Computed values

Formula	Symmetry	System	Theory	Result
boron suboxide (B6O)	R-3m	-	DFT-r2SCAN	lowest zone-centre optic mode frequency (negative when imaginary) 383.2 cm⁻¹; average lattice thermal conductivity at 300 K 247.3 W/m-K; κ_ph(300 K) perpendicular to the c axis 271.6 W/m-K; lattice contribution to the c-axis thermal conductivity at 300 K 198.8 W/m-K; Tr(κ_L)/3 at 300 K with zero isotopic mass variance 285.1 W/m-K
Zn3AsBrCl2	Pm	-	PET-OMAD-S (machine-learned potential)	Hill-averaged shear modulus G_H 13.40 GPa; Hill-averaged Young's modulus 34.78 GPa; ω_max(Γ) of the simulation cell 305.6 cm⁻¹; mixing energy relative to Zn3AsCl3 and Zn3AsBr3 in the Pm structure 5.893 meV atom⁻¹; Poisson's ratio from the Hill-averaged bulk and shear moduli 0.298; speed of sound (longitudinal, polycrystalline) 3.422 km s⁻¹
InGa5NPBi4	Pmm2	-	DFT-PBEsol	Debye temperature Θ_D from the average sound velocity 207.1 K
Ti2InAlC	P4/mmm	-	DFT-r2SCAN	calculated density 5.615 g cm⁻³; mean nearest-neighbour (NN) spacing 2.248 angstrom; unit-cell parameter a 4.285 angstrom; unit-cell parameter c 4.019 angstrom; mean Ti-site bond distance (CN = 2) 2.143 angstrom
ordered Ga0.5Al0.5As0.75Sb0.25	C2	-1% equibiaxial strain in (001)	mBEEF	calculated minimum direct band gap 1.295 eV
Zr4RhGe	I422	-	DFT-PBEsol	mean atomic volume 19.2 Å³ per atom
LiMgBN2	I-4m2	-	PET-OMAD-S (machine-learned potential)	average lattice thermal conductivity at 300 K 27.06 W/m-K; κ_ph(300 K) perpendicular to the c axis 30.25 W/m-K; lattice contribution to the c-axis thermal conductivity at 300 K 20.67 W/m-K; Tr(κ_L)/3 at 300 K with zero isotopic mass variance 27.75 W/m-K
HfCdZn	P4/nmm	keeping the HfAgZn lattice	DFT-HSE06	calculated E_g 0.00 eV